Q: What does r²SCAN+rVV10 give for α-ThC2?
A: The formation energy is -0.4 eV per atom.
When ThC2 (C2/c) is measured, the formation enthalpy is -117.2 kJ/mol (monoclinic, 298 K).

Q: What does r²SCAN+rVV10 give for NaGaSeS (No. 69) (remark: without LO-TO splitting)?
A: The highest optical phonon frequency at Γ is 376 1/cm.

Q: What does PBEsol, with the gap widened to HSE06's give for WB2Se3S (No. 156) (carriers: holes)?
A: The high-frequency dielectric constant with the band gap corrected to the HSE06 value is 8.8 and the static relative permittivity εr with the bandgap opened to match HSE06 is 9.3.

Q: What does r2SCAN give for CuAlO2 (R-3m)?
A: The formation energy is -2.0 eV per atom.

Task: estimate the DD-r²SCANH with spin-orbit coupling result for CsSiPTe (No. 9).
Answer: excess of the smallest direct bandgap over the fundamental bandgap at the DD-r2SCANH level 0.13 eV

Q: What does r2SCAN give for TiMoSn (No. 62)?
A: The formation energy is -0.1 eV per atom.

Task: estimate the r2SCAN result for AgScS2 (No. 152).
Answer: average volume per atom 20 Å³/atom

Q: What does r²SCAN+U give for Li2FeVO4 (No. 1)?
A: The largest atom-resolved magnetic moment is 3.92 μB, the Js is 0.00 T and the magnetic energy difference ΔE = E_other − EFM (lowest-energy other order) is -120 meV per magnetic atom.

Task: estimate the r2SCAN result for KScP2O7 (R3m).
Answer: net spin moment 0.0 Bohr magnetons per atom

Task: estimate the PBEsol result for La4Ac2B2N7 (No. 12).
Answer: average volume per atom 16 Å³/atom

Task: estimate the PBEsol, for the best-conducting or the mean polarisation result for SrMg7P (I4mm) (wavelength: 532, thickness: 10).
Answer: lowest plasmon energy ħω_p (highest-conductivity or averaged polarization) 11.50 eV

Task: estimate the r2SCAN result for Na3Sn (No. 221).
Answer: average volume per atom 29 Å³/atom

Task: estimate the r2SCAN result for Nb2CuBe2 (No. 127).
Answer: calculated density 6.91 g/cc, cohesive energy of the solid 4.98 eV per atom and DOS at EF 0.479 per eV per atom

Task: estimate the rev-vdW-DF2 result for SnBrF3 (I4mm).
Answer: formation energy -2.0 eV per atom

Task: estimate the r²SCAN, averaged at 300 K result for Li2Hg2AlP3 (No. 44).
Answer: average hole effective mass 0.29 mₑ

Q: What does r2SCAN give for HfTcH (P4/mmm)?
A: The calculated density is 12.35 g/cc, the energy relative to competing phases is 59 meV atom⁻¹ and the DOS at EF is 0.21 per eV per atom.

Q: What does r2SCAN give for full-Heusler LuNi2Sn?
A: The calculated density is 10.70 g/cc, the energy relative to competing phases is 40 meV atom⁻¹, the cohesive energy of the solid is 4.70 eV per atom and the DOS at EF is 0.59 per eV per atom.

Q: What does r²SCAN+rVV10 give for Cu2Ga2Te3S (No. 7)?
A: The average volume per atom is 25 Å³/atom.

Q: What does r²SCAN+rVV10 give for LiSrGaN2 (No. 14)?
A: The net spin moment is 0.0 Bohr magnetons per atom.

Q: What does r2SCAN give for KMg4BiAs2 (No. 99)?
A: The calculated density is 3.76 g/cc and the cohesive energy of the solid is 2.64 eV per atom.

Q: What does r²SCAN+D4 give for Lu2BiSbO6 (R3)?
A: The average volume per atom is 16 Å³/atom.

Task: estimate the r²SCAN+rVV10 result for Pd2TeCl2 (Ibam).
Answer: lowest Γ-point optical vibrational wavenumber 14 1/cm and highest optical phonon frequency for q → 0 including the nonanalytic term 323 1/cm

Task: estimate the r²SCAN+rVV10 result for Cs3AuCN2 (Pmmm) (remark: or more).
Answer: hole effective mass in the heaviest direction 50 mₑ

Q: What does r2SCAN give for Ti5N3S2 (No. 166)?
A: The net spin moment is 0.0 Bohr magnetons per atom.